Computed values

rVV10 gives NbW2Pt2Al4 (C222) (at 4 GPa) a DOS within ~0.2 eV of EF of 0.689 states/eV per atom.
HSEsol predicts that IrRh2CoAl4 (R-3m) has a DOS within ~0.2 eV of EF of 0.224 states/eV per atom.
r²SCAN predicts that Li3NiH6 (C2/m) has a Ni-site bond length averaged over the 6 nearest neighbours of 1.547 Å.
r²SCAN gives KGaOSe (Pmm2) a ΔEf of -1.29 eV per atom.
SCAN+rVV10 gives SnH4 (I-43m) a mean atomic volume of 15.7 Å3/atom.
mBJ gives Be4CdTe5 (I-4m2) (remark: doubtful) a CBM effective mass of 0.42 m_e.
HSE gives Co5Ge (P-3m1) a magnetization M of 1.66 μB/atom.
r²SCAN gives Hf2MoMn3 (R-3m) (remark: doubtful) a DOS within ~0.2 eV of EF of 0.573 states/eV per atom, a near-EF spin polarization of 1.67 %, an arithmetic mean of the Voigt and Reuss shear moduli of 81.23 GPa, a Young's modulus (Voigt–Reuss–Hill average) of 206.3 GPa, a C11 of 264.4 GPa and a C12 of 74.45 GPa.
GGA-PBEsol predicts that Zr2N2O (I4/mmm) has a mean atomic volume of 17.6 Å3/atom.
r²SCAN+D4 gives In3Ga3NP4As (P1) (+1.5% biaxial strain in the (010) plane) an energy difference ΔE with respect to the unstrained lattice of 4.686 meV atom⁻¹ and an average of the two in-plane principal stresses (tension taken as positive) of 2.334 GPa.
GGA-PBEsol gives BaAg2SiO3Se (Cmm2) a mean atomic volume of 17.5 Å3/atom.
r²SCAN predicts that Pd2NiSn (P4/mmm) has a C33 of 250.3 GPa, a C44 of 78.46 GPa, a Voigt-Reuss-Hill Poisson ratio ν_VRH of 0.325, a polycrystalline longitudinal sound velocity of 4.950 km/s, a shear sound speed (polycrystalline) of 2.523 km/s and a Debye temperature derived from elastic moduli of 341.3 K.